formula; system; theory; remark; result
gas-phase dissociation SiMe3(nPr) → SiMe2(nPr) + CH3; -; CCSD(T)//ωB97X-D3(BJ); not checked against measurements; bond cleavage energy at 0 K 3.96 eV
Ir(cyclo[CCH2CH2CHCHCH2CH2CH])(acac) adsorbed on Ir(111); acac: acetylacetonate; rev-vdW-DF2; -; "net charge of the adsorbed species by Bader analysis 0.09 e; work function change upon adsorption at one adsorbate per 1.61 nm² -1.40 eV; highest harmonic vibrational frequency of the adsorbate 3050 1/cm"
aqueous reaction with reactants SiH2F(GeH3) and H2O and products SiHF(OH)(GeH3) and H2; in pure water, 1 M undissociated molecules, continuum solvation only; ωB97M-V/SMD//B3LYP-D4; checked against only a few measurements; "free energy of reaction ΔGr (T = 25 °C) -82.2 kJ mol⁻¹; reaction electronic energy -70.1 kJ mol⁻¹"
the gas-phase reaction MoCl4(NMe2) → MoCl3(NMe2) + Cl; -; a collision-limit estimate on r2SCAN-D4//PBE0-D3(BJ); not checked against measurements; "log10 of the upper-bound first-order rate constant (s⁻¹) in the high-pressure limit at 200 °C -11.1; log10 of the upper-bound first-order rate constant (s⁻¹) in the high-pressure limit at 300 °C -6.2; log10 of the upper-bound first-order rate constant (s⁻¹) in the high-pressure limit at 400 °C -2.8"
Cu at the Σ13 (431)[-111] symmetric tilt grain boundary in bcc Mo; replacing Mo at the most compressed boundary site, coverage of one solute atom per 1.01 nm²; r²SCAN; this method missed its lab check; solute segregation energy, referenced to a substitutional site in bulk Mo (negative values favour segregation) -0.73 eV
rutile TiO2; Ag interstitial; HSE; "a further charge may be stable; a lower state may be missing; this method missed its lab check"; "highest stable charge q 3 e; lowest stable defect charge state 0.00 e"
electron-impact fragmentation of W(CO)3(PH3) gas into the anion W(CO)3⁻ and the cation PH3⁺; -; ωB97M-V//ωB97X-D3(BJ); not checked against measurements; thermochemical threshold at 0 K 9.69 eV
gaseous BrO2; name: bromine dioxide; ωB97M-V//ωB97X-D3(BJ); spin-contaminated; "O 2p weight in the hole orbital created by vertical ionization 70 %; Br 4p weight in the hole orbital created by vertical ionization 28 %; RMS radius of the vertically ionized orbital 1.4 Å"
the gas-phase dissociation ZnCl(hmds)⁺ → Zn(hmds)⁺ + Cl; hmds: bis(trimethylsilyl)amido; ωB97M-V//ωB97X-D3(BJ); not checked against measurements; energy change on dissociation at 0 K 3.64 eV
N dangling bond (backed by two Ga and one Al) near the interface of Si3N4 on the polar faces of Al0.25Ga0.75N; 1.0 Å into the Al0.25Ga0.75N from interface 2, the N face, (000-1), of Al0.25Ga0.75N against Si3N4, total charge 0, reaction: N-H + H′2 → N-H′ + HH′; RPBE; "one path at one site in one model; an end point may not be fully relaxed; the path dips below its end; not checked against measurements"; relative energy of the final state (zero = neutral passivated site alone + H2 gas) 1.22 eV
glassy InGaZnO4; "O atom (bonded to 3 In and 1 Zn; 2.82 Å from the defect) at an O vacancy (charge 0; the missing O was bonded to 1 In and 2 Zn; nearest metals Zn at 1.9 Å, In at 1.9 Å, Zn at 2.3 Å, Ga at 2.8 Å and Ga at 3.0 Å)"; r²SCAN; "such values missed their lab check; a learned potential made the glass"; "nuclear quadrupole coupling constant C_Q of ¹⁷O -2.88 MHz; quadrupole asymmetry parameter η 0.84"
Al_Ni substitutional defect at the NiAl(110)/Ru(0001) coincidence-lattice interface; antisite density one per 0.93 nm², 8:15 coincidence cell, 30° rotation, Ru strained by -0.2% and -2.2%; r²SCAN; "not checked against measurements; an idealized interface, with no sites tried inside the Ru"; segregation energy at the most stable site, relative to a substitutional site in bulk NiAl (negative = favorable segregation) -1.45 eV
bare amorphous HfO2; etch step Br2(g) → Br (on 1 Hf) + Br (on 2 Hf and 1 O) (Br2 breaking its Br-Br bond), 1.19 nm² cell; ωB97M-V//r2SCAN+rVV10; "not checked against measurements; a lower path may exist; one patch of a glass that a learned potential made"; "activation energy referenced to the starting configuration of the path -0.13 eV; ETS relative to the separated reactants -0.87 eV; backward reaction barrier 0.32 eV; overall activation energy, taken as the largest climb from any state to a later one 0.00 eV"
a-SiO2 with an OH site density of 4.1 sites/nm²; "reaction [C4H12NSi]* + Mo(PhEt)2 → [C4H12NSi]Mo(PhEt)* + PhEt (Mo(PhEt)2 = bis(ethylbenzene)molybdenum) at a full inhibitor layer of bis(dimethylamino)dimethylsilane (bound by SiMe2(NMe2)2 + H* → SiC4H12N* + C2H7N; 2.1 per nm²), less one molecule per cell,, 1.45 nm² supercell"; HSE06-D3(BJ)//r2SCAN+rVV10; "not checked against measurements; one patch of a glass that a learned potential made; the reference layer relaxed to a lower form; the slab has a lower form"; "reaction energy before product desorption, relative to the separated reactants 1.08 eV; overall reaction energy, separated reactants to separated products 1.53 eV"
N_O defect in a-In-Ga-Zn-O with a cation ratio of In:Ga:Zn = 1:4:1; O site originally coordinated by three Ga (1.82, 2.03, 2.18 Å) and one In (2.34 Å), EF at the CBM, referenced to ½N2 and ½O2; HSE06 (relaxed in HSE06); "a learned potential made the glass; not checked against measurements, and a related check on crystals missed; one site in one model"; "charged-state formation energy (q = +1) 6.24 eV; charged-state formation energy (q = 0) 4.79 eV; charged-state formation energy (q = -1) 3.26 eV"
self-trapped holes (a peroxide at charge +2) in amorphous Ga2O3; on atoms within a few Å of an O site at the top of the valence band, originally bonded to Ga at 1.78 Å, Ga at 1.78 Å, Fermi level at the conduction band minimum, against the perfect film; r²SCAN; "a learned potential made the glass; not checked against measurements, and a related check on crystals missed; one site in one model"; charged-state formation energy (q = +2) 4.88 eV
first intermediate in the aqueous cleavage of the B-N bond of B(OH)2-NHB(NH2)2 (a cluster model of boron nitride) by acid hydrolysis with H3O⁺; "3 further explicit waters, etchant at 1 mol/L, associative path; at this point: adduct"; ωB97M-V/SMD//B3LYP-D4; -; "Wiberg bond order (WBO) of the boron–nitrogen bond to the leaving group 0.60; IAO atomic charge at the B centre 0.90 e; IAO atomic charge on the departing N atom -0.72 e"
one added water molecule (whole or as two hydroxyls) in amorphous In-Ga oxide (In:Ga = 3:1); at a site beside a void where it rests at charge 0 as two hydroxyls, with O bonded to Ga at 1.95 Å, In at 2.14 Å, In at 2.30 Å, and O bonded to Ga at 1.88 Å, In at 2.24 Å, Fermi level at the conduction band minimum, against water vapour; HSE; "a learned potential made the glass; not checked against measurements, and a related check on crystals missed; without dispersion; one site in one model; includes a lasting rearrangement of the glass"; charged-state formation energy (q = 0) -0.86 eV
substitutional Cl on the O site in a W(110)/monoclinic HfO2(010)/W(110) stack with 5.6 excess O atoms per nm²; N = 9.4×10¹³ cm⁻², 2.1 Å from the electrode's outermost plane at interface 1, site with 2 Hf and 2 W bonds; HSE; "one site in one model; the defect moves or rebonds away from this site; includes another atom's leaving its site; includes a wider rearrangement of the stack; only its sign was checked against measurements"; ΔSBH for electrons (positive = increase in effective work function) -0.28 eV
anatase TiO2 with 2 Al for Ti and 1 O vacancy in 24 formula units; lowest arrangement found, stress-free, space group P2/m; r2SCAN+rVV10; not checked against measurements; "shortest cell length 3.741 Å; middle value of the three lattice constants 3.800 Å; longest unit-cell edge 9.575 Å; cell volume divided by the number of formula units 34.03 Å3; max. displacement from ideal site 1.22 Å"
hydrolysis of the Si–O bond in the SiO2 cluster model Si(OH)3-OSiF3 by H2O in aqueous solution; +3 explicit H2O, pure H2O, associative; LC-ωPBE-D3(BJ)/SMD//B3LYP-D4; "this method missed its lab check; the change with temperature is unreliable"; "base-10 logarithm of the per-bond Eyring rate (s⁻¹) in neat water at 80 °C 0.0; base-10 logarithm of the per-bond Eyring rate (s⁻¹) in neat water at 160 °C 0.6"
gaseous Si2; name: disilicon; ωB97M-V//ωB97X-D3(BJ); -; lowest-energy spin multiplicity 3
Si dangling bond (backed by two O and one Si) with added Cl near the interface of SiO2 on Si(110); within non-crystalline SiO2, 1.4 Å from interface no. 1; HSE; one site in one model; "total spin magnetisation in charge state 0 0.00 μ_B; nearest-neighbor distance of the Cl atom, to Si, charge state 0 2.032 Å; partial charge of the chlorine atom from intrinsic atomic orbitals, charge state 0 -0.28 e"
the reaction Ru(acac)3* → Ru(CH3C(O)CHC(CH2)O)(acac)2* + H* on Ru(0001) precovered with 0.6 acac per nm²; 1.59 nm² cell, acac: acetylacetonate; harmonic transition-state theory on rev-vdW-DF2; "this method missed its lab check on clean surfaces' barriers; may be too fast, as any rise to the separated fragments isn't counted"; "lg(k_fwd/s⁻¹) at 200 °C 12.5; lg(k_fwd/s⁻¹) at 300 °C 12.6; lg(k_fwd/s⁻¹) at 400 °C 12.7"
Si3N4 on the polar faces of GaN; "Ga dangling bond (backed by three N) (charge -1; 0.5 Å into the GaN from the interface at the Ga face (0001) of GaN; nearest its centre are Ga at 0.0 Å, N at 2.0 Å and N at 2.0 Å) in a stack"; PBEsol on HSE06 geometries; "atoms' shifts narrowly missed their lab check; one small model of the interface; the defect has rebonded away from its first site"; "defect-induced initial-state Ga 2p CLS of a single atom at 0.0 Å from the centre of the defect -0.29 eV; average initial-state N 1s BE shift due to the defect for the 2 atoms in the lower-valued of 2 groups 2.0 Å from its center -0.36 eV; defect-induced chemical shift of the nitrogen 1s binding energy (initial state, one atom, higher-valued of 2 environments at 2.0 Å from the defect centre) -0.25 eV; defect-induced initial-state Si 2p CLS of a single atom at 2.5 Å from the centre of the defect -0.98 eV; defect-induced initial-state Ga 2p binding-energy shift for one atom 3.1 Å from the defect center (lower-valued of 2 site types at that distance) -0.44 eV; defect-induced chemical shift of the gallium 2p binding energy (initial state, one atom, higher-valued of 2 environments at 3.1 Å from the defect centre) -0.32 eV"
polar orthorhombic (Pca21) Hf0.5Zr0.5O2 with La on 6.25% of the cation sites and compensating vacancies on 1.56% of the O sites; (001) film at -1% biaxial strain, one quasi-random Hf15Zr15La2O63 cell, lowest unconstrained path found for polarization reversal in 32 formula units; r²SCAN; not checked against measurements; energy barrier to polarisation reversal, ΔEb 39.3 meV per formula unit
gas-phase reaction HfCp2Cl2 + HOSiH2OSiH2OH → Hf(OSiH2OSiH2OH)Cp2Cl + HCl; "path: proton relay through the neighboring OH; second reactant: a molecular model of a pair of neighbouring silanols; surface modeled: silica"; r2SCAN-D4//ωB97X-D3(BJ); "not checked against measurements; the direct proton transfer may be lower"; activation enthalpy ΔH‡ at 298 K for the singlet pathway from isolated reactants 2.4 kJ mol⁻¹
pre-reaction complex of the gas-phase reaction MoO2Br2 + Si(NH2)3 → MoO2Br + SiBr(NH2)3; "doublet; second reactant: a molecular model of a K centre, which is a threefold Si with an unpaired electron; surface modeled: silicon nitride"; r2SCAN-D4//ωB97X-D3(BJ); not checked against measurements; H − H(separated reactants) at 298 K -84.9 kJ mol⁻¹
monoclinic As2Se3; Mo interstitial; DD-RSH-CAM; -; "minimum Mo–Se interatomic distance in charge state +3 2.57 Å; minimum Mo–Se interatomic distance in charge state +2 2.57 Å; minimum Mo–Se interatomic distance in charge state 0 2.45 Å; minimum Mo–Se interatomic distance in charge state -1 2.43 Å; minimum Mo–Se interatomic distance in charge state -2 2.50 Å"
an isolated pair of neutral K and Os atoms; lowest electronic state found, spin-unrestricted; scalar-relativistic r2SCAN; -; "net number of unpaired spins at a separation of 1.3 Å 1; net number of unpaired spins at a separation of 1.4 Å 1; net number of unpaired spins at a separation of 1.5 Å 1; net number of unpaired spins at a separation of 1.6 Å 1; net number of unpaired spins at a separation of 1.8 Å 1; net number of unpaired spins at a separation of 2 Å 3"
amorphous In-Zn-O with In:Zn = 1:3; "O atom (neighbours Zn at 1.90 Å (which has 3 O), Zn at 1.96 Å (4 O), Zn at 2.07 Å (4 O), In at 2.23 Å (6 O); 2.18 Å from the defect) at an O vacancy (charge +1; the missing O was bonded to 1 In and 3 Zn; nearest metals Zn at 1.9 Å, Zn at 2.0 Å, Zn at 2.1 Å, In at 2.2 Å and Zn at 3.1 Å)"; HSE06 on r2SCAN geometries; "not checked against measurements; a learned potential made the glass; it may ionize in a larger cell; this form is never the stable one in HSE06"; "A_iso(¹⁷O) -43.8 MHz; ¹⁷O hyperfine principal value (smallest in magnitude) -33.4 MHz; ¹⁷O HFC tensor principal value of intermediate magnitude -34.1 MHz; ¹⁷O hyperfine tensor eigenvalue of greatest magnitude -64.0 MHz"
isolated Co adatom on Co(0001) with 0.25 ML of Sn substituted into the surface layer; -; r2SCAN+rVV10; "not checked against measurements; the added element's arrangement is assumed"; adatom migration barrier for hopping in the most favorable direction 0.486 eV